First-principles data

Q: What does HISS give for an O vacancy with added 2 F near the interface of amorphous HfO2 on amorphous SiO2 (1.5 Å into the amorphous SiO2 from interface 1) (remark: one site in one model; shallow levels aren't counted)?
A: The equilibrium charge state over the entire bandgap of amorphous HfO2 is 0.00 e.